Computed values

compound & symmetry & method & remark & net magnetization [μB per atom] \\
\hline
triclinic NiFeF$_{6}$ (nickel iron fluoride) & P$\bar{1}$ & r²SCAN+U & the magnetic order is undecided & 0.12 \\
tetragonal CdGa$_{2}$Te$_{4}$ (cadmium gallium telluride) & I$\bar{4}$2m & HSEsol & - & 0.00 \\
Gd3Mg2Au5 & R-3m & r²SCAN+rVV10 & - & 0.00 \\
Cd(OH)Cl·4H2O & P1 & r²SCAN+rVV10 & - & 0.00 \\
hexagonal Ta$_{3}$B$_{8}$ (tantalum boride) & P6/mmm & DFT (PBE) & - & 0.00 \\
InAl4Sb5 & I-4 & r2SCAN meta-GGA & - & 0.00 \\
tetragonal LiFeO$_{2}$ (lithium iron oxide) & I$\bar{4}$2d & HSE06 hybrid DFT & - & 0.00 \\
trigonal NaMnTe$_{2}$ (sodium manganese telluride) & P3$_{1}$21 & r2SCAN meta-GGA & - & 1.00 \\
orthorhombic MgPt$_{3}$O$_{6}$ (magnesium platinum oxide) & Cmmm & r²SCAN+rVV10 & - & 0.00 \\
cubic NiCl$_{2}$ (nickel chloride) & Fd$\bar{3}$m & r²SCAN+U & - & 0.67 \\
orthorhombic ScGeF$_{5}$ & Ama2 & r²SCAN+rVV10 & - & 0.00 \\
PbCo(SeO3)2 & P21 & r²SCAN+U & - & 0.00 \\
intermetallic CeCo₂Be₂ & I4/mmm, #139 & DFT (PBE) & - & 0.00 \\
rhombohedral TlMnScSe$_{3}$ (thallium manganese scandium selenide) & R3m & r2SCAN meta-GGA & - & 0.00 \\
K2RuO4 & P-62m & r2SCAN meta-GGA & - & 0.00 \\
monoclinic AgMg(SO$_{4}$)$_{2}$ & C2/m & r2SCAN meta-GGA & - & 0.00 \\